Simulation summary

Compound & Functional & Remark & Reaction energy with each species adsorbed separately [eV] \\
\hline
cleavage of hydrogen from surface-bound CH$_{3}$CCHCCH$_{2}$, with CH$_{3}$CCHCCH and H both staying adsorbed, on NiAl(100) terminated by aluminum & optB88-vdW//rev-vdW-DF2 & not checked against measurements & -0.01 \\